Calculated properties

r²SCAN+rVV10 gives GaCu₂Y₂ (C2/c) a cell volume per atom of 19.3 Å3/atom.
r²SCAN+rVV10 predicts that Ta substituting for Hf in HfCoAl2 (P4/mmm) (1 in 8) (remark: doubtful) has a net spin magnetization integrated over the cell of 5.989 μB.
r²SCAN gives a (100)-oriented surface of MoHfGe (Pnma) (film thickness 10.4 Å) a mean NN distance of 2.601 Å, a geometric slab thickness excluding atomic radii of 9.253 Å and a minimum distance between any two atoms of 2.458 Å.
HSE06 predicts that K4InBr5 (I4/m) has a cell volume per atom of 37.2 Å3/atom.
MACE-MPA-0 (machine-learned potential) predicts that Ni₄Ti (I4/m) (remark: without LO-TO splitting) has a highest phonon wavenumber at q = 0 (without LO–TO splitting) of 210 cm^-1.
HSEsol predicts that a (101̄0)-oriented surface of Ga₃NiY₃Si₂ (P6̄2m) (film thickness 11.8 Å) (remark: doubtful: it includes the strain energy of another functional's geometry) has a surface energy σ of 1.22 J/m^2.
r²SCAN+D3(BJ)-ATM gives As substituting for S (site 6 of 7) in MgCd2Zn4S7 (Cm) (1 in 14) a substitutional energy of 2.95 eV.
r²SCAN+SOC gives Pt₂RuNb (P4/mmm) a DOS within ~0.4 eV of EF of 0.553 states/eV per atom.
r²SCAN gives a (101)-oriented surface of AuPt (P4/nmm) (film thickness 10.6 Å) a vacuum work function of 5.32 eV.
HSE12 gives the (110) surface of AuZn2Ga (P4/mmm) (12.3 Å film) a vacuum work function of 4.29 eV.
HSEsol gives Zr2TiAl (Fm-3m) a calculated bandgap energy of 0.00 eV.
HSE06 predicts that MgZn3SeTe3 (Cm) has an electron effective mass of 0.17 mₑ.
HSEsol predicts that Al₁₅Ag₂NiTi₃ (Cm) has a calculated bandgap energy of 0.00 eV.
PET-OMat-S (machine-learned potential) predicts that Zn₃NiY (P2₁/m) has a lowest q = 0 optical phonon frequency ν_opt (minus sign if imaginary) of 58.46 cm^-1.
r²SCAN predicts that the neutral point defect Rhᵢ in Rh₇Lu₄Ge₆ (Im3̄m) (simulation box of 34 atoms) has a DOS within ~0.4 eV of EF of 0.407 states/eV per atom.
r²SCAN predicts that Hf2Ag5Au3 (Amm2) has a density of 13.59 g/cm^3, a mean NN distance of 2.848 Å, a length of lattice vector a of 5.000 Å, a lattice parameter b of 4.998 Å, a lattice parameter c of 14.55 Å and a mean Au–neighbor distance (10 nearest neighbors) of 2.893 Å.